Calculated properties

formula & symmetry & system & method & remark & result \\
\hline
the aqueous cleavage of the Si-N bond of Si(OH)3-N(CH3)SiH3 (a cluster model of SiCN) by F⁻ & - & 3 further explicit waters, etchant at 1 mol/L, associative path & LC-ωPBE-D3(BJ)/SMD//B3LYP-D4 & this method missed its lab check; ωB97M-V's Si-N barriers are far below those from measured etch rates & Gibbs energy barrier at 25 °C (largest rise from the reactants or any minimum reached first) 66.4 kJ/mol; log10 of the Eyring rate per bond in s⁻¹ (25 °C, 1 mol/L of etchant) 1.2 \\
Mo(110) with O occupying threefold hollows at half-monolayer coverage, (2×1) & - & band of the antisymmetric Mo-N stretch of NH bonded to two Mo and N (mixed with the skeletal bend at NH bonded to two Mo and N; one mode per cell) at the reacting site after the step N2H4 → NHNH2* + H* (N2H4 dissociates at a bond to H), 1.1 nm² cell & DFT (PBEsol) & the product may have lower forms & mean length of the stretching bonds 2.130 Å \\
AlCl3* decomposition to AlCl2* + Cl* over Al/Rh-terminated RhAl(110) with 15.8 atoms/nm² of predeposited rhodium & - & slab cell with a surface area of 1.01 nm² & RPBE//rev-vdW-DF2 & the clean surface's value is doubtful & energy of the transition state less that on the clean surface, both relative to the gas -0.10 eV \\
amorphous In-Ga-Zn-O (In:Ga:Zn = 1:3:2) & - & O atom (bonded to 1 In, 1 Ga and 1 Zn; 3.31 Å from the defect) at an O vacancy (charge 0; the missing O was bonded to 1 In, 1 Ga and 2 Zn; nearest metals In at 1.5 Å, Zn at 1.8 Å, Ga at 2.0 Å, Zn at 2.5 Å and Ga at 3.6 Å) & LAK on r2SCAN geometries & such values missed their lab check; a learned potential made the glass & quadrupole coupling C_Q of ¹⁷O 4.93 MHz \\
silicon (space group Fd-3m) substitutionally doped with manganese to 3.9×10²⁰ atoms/cm³ (0.781 atomic percent) & - & periodic array of neutral dopants, at the undoped r2SCAN lattice, no spin-orbit coupling & r2SCAN meta-GGA & not checked against measurements & band velocity relative to the undoped band's (corrected for the array's band folding, conduction band, at the level that one electron per dopant would reach) 0.98; spectral weight kept by the unfolded band (conduction band, at the level that one electron per dopant would reach) 94 %; share of the band on Mn (conduction band, at the level that one electron per dopant would reach) 5.9 %; share of the band on the replaced atom before doping (conduction band, at the level that one electron per dopant would reach) 0.8 % \\
Ru(0001) with no preadsorbed species & - & band of the C-O stretch of CO bonded to Ru (one mode per cell) at the reacting site after the step CoCp(CO)2 → Co(C5H5)(CO)* + CO*, 1.0 nm² cell & rev-vdW-DF2 & such values missed their lab check in r2SCAN+rVV10; the product may have lower forms & harmonic wavenumber 1937 cm-1 \\
H/Ge(001)-(2×1), H-covered everywhere but the reaction site & - & reaction InCl3(g) → InCl2* + Cl* (dissociative adsorption) at the two atoms of one dimer (bare Ge and bare Ge), 2.56 nm² cell & r2SCAN+rVV10 & - & zero-point correction to the reaction energy (from the separated reactants to the product) 0.03 eV \\
a bilayer of GaSe-type Ga2SeTe (Se-Ga-Ga-Te from the bottom) on ZrSe2 midway between AbC AbbA and AbC BccB stacking & - & sites lettered from the bottom, anions in capitals, strained to a common lattice & HSE06-D3(BJ) on r2SCAN+rVV10 geometries & not checked against measurements & electrostatic potential step (vacuum above minus below) 346.5 mV \\
near-interface V_O–F defect in the a-Al$_2$O$_3$/β-Ga$_2$O$_3$($\bar{2}$01) stack & - & 3.1 Å into the amorphous Al2O3 from interface 1 & HISS & one site in one model; shallow levels aren't counted & stable charge across the gap of β-Ga2O3 1 e \\
tetragonal SrTiO$_3$ & - & Ti vacancy neighboring La substituting for Sr, charge -3 & r2SCAN meta-GGA & such values missed their lab check & initial-state O 1s binding-energy shift from the perfect crystal (one atom 3.5 Å from the defect's centre) -0.03 eV; initial-state O 1s binding-energy shift from the perfect crystal (one atom 3.6 Å from the defect's centre) -0.10 eV; initial-state O 1s binding-energy shift from the perfect crystal (mean over 2 atoms 4.4 Å from the defect's centre) 0.03 eV; initial-state O 1s binding-energy shift from the perfect crystal (one atom 4.5 Å from the defect's centre) -0.01 eV \\
gaseous TeCl(NCO) & - & name: chloro(isocyanato)tellurium & binary-encounter-Bethe (BEB) theory on G0W0 levels//ωB97X-D3(BJ) & not checked against measurements & electron-impact ionization rate coefficient (Maxwellian electrons, kT = 2 eV) 4.7e-16 m³/s; electron-impact ionization rate coefficient (Maxwellian electrons, kT = 3 eV) 3.3e-15 m³/s; electron-impact ionization rate coefficient (Maxwellian electrons, kT = 5 eV) 1.9e-14 m³/s; electron-impact ionization rate coefficient (Maxwellian electrons, kT = 10 eV) 9.3e-14 m³/s \\
Al3Ti & I4/mmm & free-standing 0.86 nm diameter [110] nanowire, D022 structure, 20 atoms per repeat, as Al15Ti5, 300 K, current along the wire & PBEsol on rescaled r2SCAN geometries & not checked against measurements & ballistic conductance 3.51 G₀; ballistic conductance per cross-sectional area 0.472 ×10¹⁵ S/m²; ratio to the bulk's ballistic conductance per area 0.963; ratio to the bulk's conductivity (at the same constant relaxation time) 0.431; share of the ballistic conductance in the majority spin channel 55 % \\